Simulation summary

formula, space group, functional, result
monoclinic Na2SrZrCl8, "P2/m, #10", r2SCAN+rVV10, hole mass (at 5° from [101]) 0.83 m_e; hole mass (at 2° from [10−1]) 18 m_e
Li2HgSiTe4, I-42m, r2SCAN+rVV10, hole mass (in the ab plane) 0.76 m_e; hole mass (along c) 1.5 m_e
monoclinic Ag2CuFeF7, "C2/c, #15", r2SCAN+U, hole mass (along b) 7.4 m_e; hole mass (at 2° from a) 15 m_e; hole mass (at 2° from the normal to the ab plane) 42 m_e
orthorhombic K2SnO2, "P212121, #19", r2SCAN, hole mass (along b) 2.0 m_e; hole mass (along a) 2.4 m_e; hole mass (along c) 2.4 m_e
monoclinic Na2CdPt2O6, "C2/m, #12", r2SCAN, hole mass (at 2° from a) 1.8 m_e; hole mass (along b) 2.0 m_e; hole mass (at 2° from the normal to the ab plane) 8.0 m_e
rhombohedral Na3LiTl4Br8, "R-3m, #166", r2SCAN+rVV10, hole mass (in the ab plane) 1.5 m_e; hole mass (along c) 0.34 m_e
monoclinic Rb8O3Cl2, "C2/m, #12", r2SCAN+rVV10, hole mass (along c) 5.9 m_e; hole mass (along b) 13 m_e
orthorhombic KLiZrO3, "Cmcm, #63", r2SCAN, hole mass (along a) 2.1 m_e; hole mass (along b) 5.0 m_e; hole mass (along c) 14 m_e
orthorhombic MnFe(PO4)2, "Pmc21, #26", r2SCAN+U, hole mass (along a) 0.63 m_e; hole mass (along b) 5.5 m_e
monoclinic MoP5O15, "P21/m, #11", r2SCAN+U+rVV10, hole mass (at 11° from c) 6.1 m_e; hole mass (at 11° from the normal to the bc plane) 12 m_e
FeSiP3O11, R-3c, r2SCAN+U, hole mass (in the ab plane) 23 m_e; hole mass (along c) 14 m_e
rhombohedral ScF3, "R-3c, #167", r2SCAN, hole mass (in the ab plane) 4.8 m_e; hole mass (along c) 4.9 m_e